Calculations on Zr2TiZnN (P4/mmm) with r²SCAN yield a Zr local moment of 0.05 μ_B and a Ti local moment of 0.38 μ_B.
Calculations on BaCrSe2F (P21/m) with r²SCAN yield a Cr local moment of 2.56 μ_B.
With r²SCAN, we obtain for NiCrTe3 (R-3) a Ni local moment of 0.85 μ_B, a Cr local moment of 3.28 μ_B and a Te local moment of -0.07 μ_B.
Calculations on LiCm2IrO6 (P21/c) with r²SCAN yield a Cm magnetic moment of 6.31 μ_B and an Ir local moment of -0.74 μ_B.
With r2SCAN+U, we obtain for Mn3O5F (P-1) a F local moment of 0.03 μ_B.
With r2SCAN+U+rVV10, we obtain for Li3Tl3VCl8 (R-3m) a V local moment of 2.52 μ_B.
Calculations on Fe2Co8Ni (C2/m) with r²SCAN yield a Fe local moment of 2.91 μ_B and a Ni local moment of 0.79 μ_B.
With r2SCAN+U, we obtain for RbBe2MoF8 (R-3) a Mo local moment of 1.78 μ_B.
With r²SCAN, we obtain for TiTaZn2 (P4/mmm) a Ti local moment of 0.74 μ_B.
With r²SCAN, we obtain for Fe6Zn2Al (C2/m) a Zn local moment of -0.08 μ_B and an Al local moment of -0.13 μ_B.
With r²SCAN, we obtain for NiPt5Cu4 (P4/mmm) a Ni local moment of 1.09 μ_B.
With r2SCAN+U, we obtain for PuP2O7 (Pa-3) a Pu local moment of 3.56 μ_B.
Calculations on CaCmV2O6 (Pc) with r2SCAN+U yield a Cm magnetic moment of 6.39 μ_B.
Calculations on Ru2MnSi (P4/mmm) with r²SCAN yield a Ru local moment of -0.09 μ_B and a Mn local moment of 3.24 μ_B.
Calculations on CoPd4Au (Pmmm) with r²SCAN yield a Co local moment of 2.35 μ_B.
With r2SCAN+U, we obtain for Ac3MnGa2O9 (C2/m) a Mn local moment of 3.32 μ_B.